When Hf3RhO (Cmcm) is calculated with r²SCAN, the 5d-projected electron count per Hf site in the occupied bands is 2.8, the centroid of the occupied Hf 5d PDOS (E_F = 0) is -2.52 eV, the 4d-projected electron count per Rh site in the occupied bands is 8.2, the centroid of the occupied Rh 4d PDOS (E_F = 0) is -3.41 eV, the 2p-projected electron count per O site in the occupied bands is 4.8 and the centroid of the occupied O 2p PDOS (E_F = 0) is -7.49 eV.